First-principles data

ZnAg$_{2}$Sr [#166], neutral C interstitial defect, 32-atom supercell, elemental reference states by DFT-LDA (remark: doubtful: it includes the strain energy of another functional's geometry) => formation energy E$_{f}$ 2.74 eV
In6GaAlP8 [R3m, #160], neutral phosphorus-site vacancy (V_P) (site 4 of 8), 48-atom simulation cell, with respect to the elemental phases by SevenNet-0 (machine-learned potential) => formation energy E$_{f}$ 2.86 eV
GaPtV [#107], neutral Pt on the Ga site, 27-atom supercell, elemental reference states by HSE (remark: doubtful: it includes the strain energy of another functional's geometry) => formation energy E$_{f}$ -0.82 eV
Ga$_{2}$CdSiO$_{6}$ [#164], neutral vacant O site (next to 3 Si), 40-atom supercell, elemental reference states by HSE (remark: doubtful: it includes the strain energy of another functional's geometry) => formation energy E$_{f}$ 6.22 eV
Zn$_{6}$Sr$_{5}$ [#65], neutral vacant Zn site (site 2 of 3), 33-atom cell, Sr-rich growth conditions by GGA-PBEsol => formation energy E$_{f}$ 0.37 eV
Zn$_{3}$Sr$_{4}$Ge [#25], neutral vacant Zn site (site 1 of 3), 32-atom supercell, elemental reference states by r²SCAN => formation energy E$_{f}$ 0.71 eV
Sn$_{2}$Ge$_{5}$Si$_{9}$ [#1], neutral vacant Si site (site 4 of 9), 32-atom supercell, elemental reference states by optB88-vdW (remark: doubtful: it includes the strain energy of another functional's geometry) => formation energy E$_{f}$ 0.98 eV
AlGaBP$_{3}$ [#8], neutral Li interstitial defect, 36-atom supercell, elemental reference states by r²SCAN => formation energy E$_{f}$ 0.94 eV
Ag4GaSn [C2/m], neutral Ag vacancy (next to 7 Ag, 1 Ga and 4 Sn), 24-atom cell, from the pure elements by r²SCAN => formation energy E$_{f}$ 0.22 eV
Zn$_{2}$MgO$_{3}$ [#164], neutral vacant Mg site, 24-atom supercell, elemental reference states by DFT-LDA (remark: doubtful: it includes the strain energy of another functional's geometry) => formation energy E$_{f}$ 6.90 eV
Sn$_{2}$TaSSe$_{5}$ [#156], neutral vacant Se site (site 4 of 5), 36-atom supercell, elemental reference states by r2SCAN+D3(BJ) => formation energy E$_{f}$ 1.64 eV
Ti$_{5}$NbC$_{6}$ [#10], neutral Nb on the Ti site (site 2 of 3), 24-atom supercell, elemental reference states by DFT-LDA (remark: doubtful: it includes the strain energy of another functional's geometry) => formation energy E$_{f}$ 0.32 eV
Rh$_{5}$Ba$_{2}$Ge$_{4}$ [#69], neutral N interstitial defect, 33-atom supercell, elemental reference states by revTPSS (remark: doubtful: it includes the strain energy of another functional's geometry) => formation energy E$_{f}$ 0.61 eV
AgTlSnF6 [P312], neutral Li interstitial, 27-atom cell, from the pure elements by GGA-PBEsol => formation energy E$_{f}$ -2.03 eV
Sc5TiRu6 [Cmmm], neutral Ru vacancy (next to 6 Ru, 7 Sc and 1 Ti), 36-atom cell, from the pure elements by HSE (remark: doubtful: it includes the strain energy of another functional's geometry) => formation energy E$_{f}$ 1.85 eV
Pb$_{2}$UTeO$_{8}$ [#14], neutral vacant O site (site 2 of 4), 24-atom supercell, elemental reference states by r2SCAN+rVV10 => formation energy E$_{f}$ 3.29 eV
Ca5InGa2 [Fmmm], neutral In interstitial, 32-atom cell, from the pure elements by r2SCAN+SOC => formation energy E$_{f}$ 0.45 eV
Sn$_{4}$Hf$_{3}$Cu$_{4}$ [#121], neutral vacant Hf site (site 2 of 2), 33-atom supercell, elemental reference states by HSE (remark: doubtful: it includes the strain energy of another functional's geometry) => formation energy E$_{f}$ 2.86 eV
Ti$_{2}$WHfO$_{8}$ [#5], neutral native Hf interstitial, 36-atom supercell, elemental reference states by HSE (remark: doubtful: it includes the strain energy of another functional's geometry) => formation energy E$_{f}$ -0.54 eV
AlGa$_{5}$N$_{3}$Sb$_{3}$ [#8], neutral O interstitial defect, 36-atom supercell, elemental reference states by vdW-DF-C09 (remark: doubtful: it includes the strain energy of another functional's geometry) => formation energy E$_{f}$ -2.55 eV
ZrIrAs [P31m], neutral As vacancy (next to 3 Ir and 6 Zr), 27-atom cell, from the pure elements by GGA-PBEsol => formation energy E$_{f}$ 2.74 eV
MnPdNi4 [F-43m], neutral Pd vacancy, 24-atom cell, from the pure elements by r²SCAN (remark: doubtful) => formation energy E$_{f}$ 2.21 eV
Sc$_{4}$GeSe$_{3}$ [#139], neutral vacant Se site (site 1 of 2), 32-atom supercell, elemental reference states by mBEEF (remark: doubtful: it includes the strain energy of another functional's geometry) => formation energy E$_{f}$ 3.85 eV
In$_{2}$MgSe$_{4}$ [#111], neutral O interstitial defect, 28-atom supercell, elemental reference states by HSE (remark: doubtful: it includes the strain energy of another functional's geometry) => formation energy E$_{f}$ -0.39 eV
Sn$_{3}$Ge$_{2}$Si$_{3}$ [#156], neutral vacant Si site (site 2 of 3), 32-atom supercell, elemental reference states by r²SCAN => formation energy E$_{f}$ 1.34 eV
SiGe [#25], neutral vacant Si site (site 4 of 5), 64-atom cell, Ge-rich growth conditions by LAK (remark: doubtful: it includes the strain energy of another functional's geometry) => formation energy E$_{f}$ 3.68 eV
In$_{4}$ZnCdO$_{8}$ [#160], neutral vacant In site (6-fold site), 28-atom supercell, elemental reference states by r²SCAN => formation energy E$_{f}$ 8.95 eV
MoW$_{4}$Ta [#164], neutral Ta on the W site (next to 3 Mo and 5 W), 36-atom supercell, elemental reference states by HSE (remark: doubtful: it includes the strain energy of another functional's geometry) => formation energy E$_{f}$ -0.42 eV
NbKRb$_{2}$O$_{4}$ [#121], neutral K on the Rb site, 40-atom supercell, elemental reference states by optB88-vdW (remark: doubtful: it includes the strain energy of another functional's geometry) => formation energy E$_{f}$ -0.09 eV
Al$_{5}$GaP$_{3}$As$_{3}$ [#25], neutral vacant As site (site 1 of 3), 24-atom supercell, elemental reference states by HSE (remark: doubtful: it includes the strain energy of another functional's geometry) => formation energy E$_{f}$ 4.38 eV
B4PAsSb2 [I-42m], neutral B vacancy, 32-atom cell, from the pure elements by GGA-PBEsol (remark: doubtful) => formation energy E$_{f}$ 1.21 eV
Pb8SSe7 [Pmmm], neutral Pb vacancy (site 4 of 4), 32-atom cell, from the pure elements by r²SCAN (remark: doubtful) => formation energy E$_{f}$ 2.28 eV